First-principles data

ordered SnS0.5Se0.5 [R-3m, No. 166], cell parameters taken from Pb2SSe by DFT (PBE) -> avg. NN distance r_NN 3.037 Å, mean bond length between the Sn site and its 6 nearest neighbours 3.057 Å
Cd2Bi [P6/mmm, No. 191], cell parameters taken from In2Bi by DFT (PBE) -> avg. NN distance r_NN 3.255 Å, mean bond length between the Cd site and its 11 nearest neighbours 3.463 Å